β-AlGaO₃/β-Al₁.₂₅Ga₀.₇₅O₃ interface, coherently strained to (010)-oriented β-Al₁.₂₅Ga₀.₇₅O₃ by a dielectric-dependent hybrid+SOC (remark: this method failed a lab check: barrier for holes) -> valence band discontinuity ΔE_v (positive if higher in β-AlGaO₃) 0.0711 eV
P63mc InN(10-10) on Cmcm Ta3N5(110) by r2SCAN+rVV10 -> W_sep 2.64 J m-2, minimum interfacial distance 2.07 Å, interface dipole potential -0.432 eV
monoclinic HfZrO₄(001) [ferroelectric hafnia (100)] deposited on orthorhombic Cd₂GeAs₄(001) by r2SCAN+rVV10 -> W_sep 0.616 J m-2, minimum interfacial distance 2.39 Å, interface dipole potential 0.511 eV
rutile-type IrO₂(100) deposited on α-V₃S(100), fit 2 by r2SCAN+rVV10 -> W_sep 5.14 J m-2, minimum interfacial distance 1.82 Å, Φ(IrO₂) − Φ(V₃S) 2.29 eV
monoclinic NbAs₂(10-1) deposited on monoclinic Ba₃As₁₄(011), fit 2 by r2SCAN+rVV10 -> minimum interfacial distance 2.51 Å, interface dipole potential 1.10 eV
rhombohedral perovskite LaCuO₃(01-12) deposited on orthorhombic TiSi(110) by r2SCAN+rVV10 -> W_sep 6.67 J m-2, minimum interfacial distance 1.63 Å, Φ(LaCuO₃) − Φ(TiSi) 1.99 eV
rhombohedral GeTe(11-20) deposited on tetragonal Rb₂HgO₂(001) by r2SCAN+rVV10 -> W_sep 0.223 J m-2, minimum interfacial distance 3.73 Å, interface dipole potential 1.31 eV
BiOI monolayer/HfN(100) interface by r2SCAN+rVV10 -> work of separation without relaxation 1.01 J m-2, interlayer distance 3.03 Å, work function Φ of the contact 2.25 eV, vacuum level shift on adding the 2D layer 1.71 eV